DFT results

r²SCAN+D3(BJ)-ATM+SOC gives Au substituting for Zn in Hg3ZnS2Se2 (space group Cmm2) (1 in 4) (remark: doubtful: it includes the strain energy of another functional's geometry) a ΔE_sub of 2.4 eV.
SG4 gives the point defect O(i)[0] in K2TaSnO6 (space group Fm-3m) (30-atom cell) (remark: doubtful: the average over energy may be far from the value at the Fermi level itself, and can even change the other way) a D(E) averaged from about 0.4 eV below to about 0.4 eV above EF of 0.527 states/eV per atom.
HSE predicts that a (10-10) film of Fe3Al (about 9 Å thick ({10-10} on the underlying hexagonal axes)) has a calculated Eg of 0.0 eV.
r²SCAN predicts that the ordered InP0.5As0.5(11-20) surface (space group P-6m2) (3.9 Å film) has a surface energy σ of 0.3 J m⁻².
r²SCAN predicts that LaZn5Ga2 (space group Immm) has an a-axis length of 4.099 Å, a b lattice parameter of 7.092 Å, a lattice parameter c of 9.800 Å, a theoretical density of 7.054 g/cc, an average nearest-neighbor distance ⟨dNN⟩ of 2.579 Å and a shortest interatomic contact of 2.468 Å.
GAM gives a 2D sheet of Nb2CSe2 (space group P-3m1) (2 layers) a D(E) averaged from about 0.2 eV below to about 0.2 eV above EF of 0.204 states/eV per atom.
HSE gives the (11-20) surface of Mg2Zn3S4Te (space group R3m) (5.9 Å film) an ionization potential (IP) of 6.3 eV.
r²SCAN predicts that the point defect In(Pd) (next to 7 Al, 1 Hf and 6 Pd) in HfPd3Al2 (space group P-3m1) (1 in 18) has a ΔE_sub of 2.1 eV.
r²SCAN gives the point defect Be(Mg) in MgCd3SSe3 (space group Cm) (1 in 4) an a-axis length of 15.56 Å, a b lattice parameter of 4.235 Å, a lattice parameter c of 7.295 Å, an average of the 4 shortest interatomic distances from the doping site of 2.298 Å and a relative change in mean atomic volume of -2.451 %.
GGA-PBEsol predicts that the B3NPAs(010) surface (space group Cm) (4.4 Å film) has an EA of 5.0 eV.
r²SCAN+D4 gives the point defect Li(Cd)[0] (next to 6 Li, 3 P and 1 Sb) in Li2Cd2PSb (space group R3m) (24-atom cell, from the pure elements) (remark: doubtful: it includes the strain energy of another functional's geometry) an E_form of -0.6 eV.
LDA predicts that Ru substituting for Cu in CuBS2 (space group I-42d) (1 in 10) has a net spin magnetisation per cell of 1 Bohr magnetons and a largest single-site spin moment (m_max) of 0.561 Bohr magnetons.
HSE gives the (001) surface of Mg5MnPt6 (space group Immm) (6.2 Å film) a spin polarisation near the Fermi level of 13.09 % and a largest single-site spin moment (m_max) of 4.330 Bohr magnetons.
optB88-vdW gives a (110) film of Ba2SrZn (about 8 Å thick, with Ca for the outermost Ba) a D(E) averaged from about 0.2 eV below to about 0.2 eV above EF of 1.145 states/eV per atom.
HSE predicts that USn3 (space group Pm-3m) (remark: not the ground state; doubtful) has a spin polarisation near the Fermi level of 12.59 % and a largest single-site spin moment (m_max) of 2.458 Bohr magnetons.
LDA predicts that the InSn(110) surface (space group I41/amd) (3.4 Å film) (remark: doubtful: it includes the strain energy of another functional's geometry) has a surface energy σ of 0.6 J m⁻².
GGA-PBEsol predicts that the orthorhombic calcium zirconate(001) surface (space group Pnma) (5.6 Å film) has an EA of 2.3 eV.
GGA-PBEsol predicts that the point defect Al(Ge) in GeSi6 (space group R-3m) (1 in 8) (remark: doubtful) has a net spin magnetisation per cell of 0.473 Bohr magnetons and a largest single-site spin moment (m_max) of 0.041 Bohr magnetons.
SOGGA gives the point defect V(Sn)[0] (site 2 of 2) in CaSn3Se4 (space group Cmmm) (32-atom cell, from the pure elements) an E_form of 1.2 eV.
LDA gives the Nb2MoGe6(001) surface (space group C222) (20.1 Å film) a D(E) averaged from about 0.2 eV below to about 0.2 eV above EF of 0.526 states/eV per atom.
GGA-PBEsol predicts that a slab cut parallel to the (001) plane of RuInO4 (about 8 Å thick (on the ordered crystal's own axes), with S for the outermost O) has a D(E) averaged from about 0.2 eV below to about 0.2 eV above EF of 0.509 states/eV per atom and a spin polarisation near the Fermi level of -4.47 %.
HSE predicts that the Sc4PtCu2Al(11-20) surface (space group R-3m) (9.2 Å film) has a D(E) averaged from about 0.2 eV below to about 0.2 eV above EF of 0.549 states/eV per atom.
r²SCAN+SOC gives the point defect In(Cd) in CdBi2 (space group I4122) (1 in 8) (remark: doubtful: it includes the strain energy of another functional's geometry) a ΔE_sub of 0.0 eV.
TM gives Au substituting for Cu (next to 4 Ag and 8 Al) in AgCu3Al12 (space group Fmmm) (1 in 6) (remark: doubtful: it includes the strain energy of another functional's geometry) a ΔE_sub of -0.2 eV.